Calculated properties

OSc2Sn2Ti2 (I4/mmm), (100) surface plane, film 4.1 angstroms in thickness by LDA -> computed VBM–CBM gap 0.00 eV
MnSi2 (I4/mmm), (001) surface plane, film 11.0 angstroms in thickness by LDA -> near-Fermi-level density of states (DOS, window half-width ≈ 0.2 eV) 0.651 states/eV per atom, spin polarisation near the Fermi level 29.01 %, largest on-site spin moment 0.819 Bohr magnetons, magnetocrystalline anisotropy energy (positive for an easy axis) 0.003 meV per atom, E_MCA/A of the film (> 0 for easy axis) 0.042 mJ/m², orbital moment of the most magnetic element 0.003 Bohr magnetons
AgCu2Pt (I4/mmm) by PBEsol -> near-Fermi-level density of states (DOS, window half-width ≈ 0.2 eV) 0.276 states/eV per atom, average band velocity magnitude at EF 8.784 10⁵ m/s, VRH shear modulus G 54.01 GPa, modulus of elasticity (Hill average) 147.4 GPa, elastic modulus C11 260.2 GPa, elastic modulus C12 119.4 GPa
Cd2CuO8P2 (P-1), (001) surface plane, film 6.5 angstroms in thickness by HSE06 -> largest on-site spin moment 0.765 Bohr magnetons
Ni5Pt4 (I4/mmm) by r²SCAN -> net magnetic moment μ 0.65 μB/atom
Ca4Ir2N4PdPt (Fmmm) by PBEsol -> near-Fermi-level density of states (DOS, window half-width ≈ 0.4 eV) 0.368 states/eV per atom, enthalpy of mixing ΔH_mix from the Pmmm end members Ca2IrPtN2 and Ca2IrPdN2 -1.266 meV per atom
Fr2AgSbCl6 (Fm-3m), neutral O interstitial, 30-atom cell by DD-r²SCANH -> computed largest energy gap near the Fermi level 2.865 eV, computed occupied-unoccupied gap 2.865 eV, net spin magnetization integrated over the cell 2 Bohr magnetons, largest on-site spin moment 1.761 Bohr magnetons
Ruddlesden-Popper Ba2O4Sn (I4/mmm), substitutional Cu on the Sn site (Cu_Sn), 1 of 5 replaced by PBEsol+U -> net spin magnetization integrated over the cell 1 Bohr magnetons, largest on-site spin moment 0.425 Bohr magnetons
Ni3Sn2Sb2 (Cm), (010) surface, 4.0 Å film by r²SCAN+rVV10 -> surface formation energy 1.10 J/m^2
Au2S4SnSr (I222), (010) surface plane, film 19.0 angstroms in thickness by PBEsol -> VBM depth below vacuum 5.25 eV
Cu2Ge2Mg2Y (R-3m) by HSE06 (remark: doubtful: it includes the strain energy of another functional's geometry) -> E_f -0.45 eV per atom
CrMoP4 (Cm) by r²SCAN -> P–neighbour distance averaged over the 6 closest atoms 2.469 angstrom
C6Ca (P6_3/mmc), neutral interstitial Ca (Ca_i), supercell size: 42 atoms by HSE06 (remark: doubtful: the cell, or its vacuum, may be too small for this result) -> near-Fermi-level density of states (DOS, window half-width ≈ 0.4 eV) 0.147 states/eV per atom
SrPdNiZn (R3m), neutral Zn-on-Pd antisite, 32-atom cell by r²SCAN -> mean outward displacement of first-shell atoms from the defect site -0.032 angstrom, maximum host-atom displacement Δr_max 0.067 angstrom
CuNiSi2Zr (I-4m2), (100) surface plane, film 7.4 angstroms in thickness by r²SCAN -> work function φ 4.46 eV
O2Sr (Immm), (100) surface plane, film 10.5 angstroms in thickness by PBEsol -> electron affinity (EA) 1.62 eV